gaseous Ni(C2H4)(CO), name: carbonyl(ethylene)nickel
functional: ωB97M-V//ωB97X-D3(BJ)
energy change of the cation on relaxation from the neutral geometry: -0.49 eV
ΔE$_{relax}$ (anion, neutral geometry → anion geometry): -0.12 eV

gaseous Ir(C5Me5)(C2H4)2, name: bis(ethylene)(pentamethylcyclopentadienyl)iridium
functional: ωB97M-V//ωB97X-D3(BJ)
energy change of the cation on relaxation from the neutral geometry: -0.53 eV

gaseous Ni(CO)3, name: tricarbonylnickel
functional: ωB97M-V//ωB97X-D3(BJ)
energy change of the cation on relaxation from the neutral geometry: -0.64 eV
ΔE$_{relax}$ (anion, neutral geometry → anion geometry): -0.15 eV

gaseous Ge(SMe)4, name: tetrakis(methanethiolato)germane
functional: ωB97M-V//ωB97X-D3(BJ)
energy change of the cation on relaxation from the neutral geometry: -0.61 eV

gaseous Ir(NH2), name: amidoiridium
functional: ωB97M-V//ωB97X-D3(BJ)
remark: not a one-electron transition, so may not be a spectrum's first strong band
energy change of the cation on relaxation from the neutral geometry: 0.00 eV

gaseous Zr(MeCp)2Me, name: methylbis(methylcyclopentadienyl)zirconium
functional: ωB97M-V//ωB97X-D3(BJ)
energy change of the cation on relaxation from the neutral geometry: -0.04 eV

gaseous Hf(CH2tBu)Cl3, name: trichloro(neopentyl)hafnium
functional: ωB97M-V//ωB97X-D3(BJ)
cation energy change on optimisation from the neutral molecule's geometry (cation isomerises): -0.89 eV
ΔE$_{relax}$ (anion, neutral geometry → anion geometry): -0.54 eV

gaseous Al(GeH3)Cl2, name: dichloro(germyl)aluminium
functional: ωB97M-V//ωB97X-D3(BJ)
energy change of the cation on relaxation from the neutral geometry: -0.89 eV
ΔE$_{relax}$ (anion, neutral geometry → anion geometry): -1.03 eV

gaseous Si(OtBu)2, name: bis(tert-butoxo)silicon
functional: ωB97M-V//ωB97X-D3(BJ)
energy change of the cation on relaxation from the neutral geometry: -0.57 eV

gaseous TiF, name: titanium monofluoride
functional: ωB97M-V//ωB97X-D3(BJ)
energy change of the cation on relaxation from the neutral geometry: -0.05 eV
ΔE$_{relax}$ (anion, neutral geometry → anion geometry): -0.02 eV

gaseous SeH(OtBu), name: (tert-butoxo)hydridoselenium
functional: ωB97M-V//ωB97X-D3(BJ)
remark: the ion is at best metastable
energy change of the cation on relaxation from the neutral geometry: -0.57 eV

gaseous PtF6, name: platinum hexafluoride
functional: ωB97M-V//ωB97X-D3(BJ)
energy change of the cation on relaxation from the neutral geometry: -0.15 eV
ΔE$_{relax}$ (anion, neutral geometry → anion geometry): -0.18 eV

gaseous FeF2(CO)4, name: tetracarbonyldifluoroiron
functional: ωB97M-V//ωB97X-D3(BJ)
remark: a ground state's spin is unsure
energy change of the cation on relaxation from the neutral geometry: -0.99 eV
energy of the relaxed, rearranged anion relative to the anion at the neutral geometry: -1.13 eV

gaseous ReBr, name: rhenium monobromide
functional: ωB97M-V//ωB97X-D3(BJ)
remark: a ground state's spin is unsure
energy change of the cation on relaxation from the neutral geometry: -0.26 eV
ΔE$_{relax}$ (anion, neutral geometry → anion geometry): -0.05 eV

gaseous Mo(OMe)4, name: tetramethoxomolybdenum
functional: ωB97M-V//ωB97X-D3(BJ)
remark: a ground state's spin is unsure
energy change of the cation on relaxation from the neutral geometry: -0.56 eV

gaseous SeMeCl, name: chloro(methyl)selenium
functional: ωB97M-V//ωB97X-D3(BJ)
energy change of the cation on relaxation from the neutral geometry: -0.09 eV